compound & symmetry & case & theory & remark & result \\
\hline
cubic Ga3AlP4 & P-43m, No. 215 & Ca substituting for Al, an ordered alloy & DD-RSH-CAM & a further charge may be stable; this method missed its lab check & most positive stable charge state 0.00 e; lowest thermodynamically stable charge state -1 e \\
cubic MgZn3Se4 & P-43m, No. 215 & Ga substituting for Zn, an ordered alloy & r2SCAN with HSE06 band edges & a further charge may be stable; this method missed its lab check & most positive stable charge state 1 e; lowest thermodynamically stable charge state 0.00 e \\
monoclinic GaAl7N8 & Cm, No. 8 & Au interstitial defect, an ordered alloy & HSE06 & a lower state may be missing; a further charge may be stable; this method missed its lab check & most positive stable charge state 1 e; lowest thermodynamically stable charge state -1 e \\
monoclinic As2Se3 & P21/c & Ge on Se's site, on the 4e site with 2 As neighbours at a mean 2.43 Å & DD-RSH-CAM & a charge may not be stable; a further charge may be stable & most positive stable charge state 4 e \\
hexagonal molybdenum ditelluride & - & Li interstitial defect & HSE06 & a lower state may be missing; this method missed its lab check & most positive stable charge state 1 e; lowest thermodynamically stable charge state 0.00 e \\
GaAlSb2 & P-4m2 & Ni on Al's site, an ordered alloy & r2SCAN+rVV10 with HSE06 band edges & this method missed its lab check & most positive stable charge state 0.00 e \\
zircon-type hafnium orthosilicate & - & Ni substituting for Hf & DD-RSH-CAM & this method missed its lab check & most positive stable charge state 2 e \\
cubic Ga7AlAs8 & F-43m, No. 216 & Si interstitial defect, an ordered alloy & r2SCAN with HSE06 band edges & a further charge may be stable; a charge may not be stable; a lower state may be missing; the guest may have taken a host atom's site & most positive stable charge state 4 e \\
cubic InAl3As4 & P-43m, No. 215 & Ru interstitial defect, an ordered alloy & DD-RSH-CAM & a lower state may be missing; this method missed its lab check & most positive stable charge state 2 e; lowest thermodynamically stable charge state 0.00 e \\
cubic Mg3CdTe4 & P-43m, No. 215 & As substituting for Mg, an ordered alloy & r2SCAN+rVV10 with HSE06 band edges & a further charge may be stable & most positive stable charge state 1 e \\
cubic Sc2O3 & Ia-3 & Co on Sc's site, on the 8a site with 6 O neighbours at a mean 2.12 Å & DD-RSH-CAM & the carriers may be the host's own; a charge may not be stable; a further charge may be stable; this method missed its lab check & most positive stable charge state 4 e \\
cubic Al8SbAs7 & F-43m, No. 216 & Br substituting for Sb, an ordered alloy & r2SCAN with HSE06 band edges & a further charge may be stable & most positive stable charge state 2 e; lowest thermodynamically stable charge state 0.00 e \\
tetragonal Al2SbAs & P-4m2, No. 115 & Si interstitial defect, an ordered alloy & r2SCAN+rVV10 with HSE06 band edges & a further charge may be stable; a lower state may be missing & most positive stable charge state 2 e; lowest thermodynamically stable charge state 0.00 e \\
YAG (yttrium aluminum garnet) & - & P substituting for O & HSE06 & a further charge may be stable; not checked against measurements & most positive stable charge state 7 e \\
cubic GaAl3P4 & P-43m, No. 215 & Ge substituting for Al, an ordered alloy & r2SCAN with HSE06 band edges & this method missed its lab check & most positive stable charge state 1 e; lowest thermodynamically stable charge state 0.00 e \\
HfZrO4 (HZO) & P2_1, No. 4 & Be substituting for Zr, an ordered alloy & HSE06 & a further charge may be stable & most positive stable charge state 3 e; lowest thermodynamically stable charge state -2 e \\
stibnite Sb2S3 & Pnma & Bi on Sb's site, on the 4c site with 6 S neighbours at a mean 2.84 Å & r2SCAN+rVV10 with HSE06 band edges & a charge may not be stable; a lower state may be missing; a further charge may be stable & most positive stable charge state 2 e \\
tetragonal MgZnSe2 & P-4m2, No. 115 & Zr substituting for Zn, an ordered alloy & HSE06 & - & most positive stable charge state 2 e; lowest thermodynamically stable charge state 0.00 e \\
cubic Zn4SeS3 & P-43m, No. 215 & Te substituting for S, an ordered alloy & r2SCAN with HSE06 band edges & a further charge may be stable & most positive stable charge state 1 e; lowest thermodynamically stable charge state 0.00 e \\
Si2CN4 & Aea2 & Pd on Si's site & HSE06 & - & most positive stable charge state 1 e \\
rhombohedral LaAlO3 & R-3c & interstitial N & r2SCAN with HSE06 band edges & a lower state may be missing; a further charge may be stable & most positive stable charge state 3 e \\
sphalerite zinc(II) selenide & - & Sr substituting for Zn & HSE06 & - & most positive stable charge state 1 e; lowest thermodynamically stable charge state 0.00 e \\
rhombohedral ZnInGaO4 (indium gallium zinc oxide) & R3m, No. 160 & Cd substituting for Ga & HSE06 & the carriers may be the host's own; a charge may not be stable; a further charge may be stable; not checked against measurements & most positive stable charge state 1 e \\
rhombohedral Bi2Te3 & R-3m & Sn on Bi's site & r2SCAN+rVV10 with HSE06 band edges & a further charge may be stable; this method missed its lab check & most positive stable charge state 0.00 e; lowest thermodynamically stable charge state -1 e \\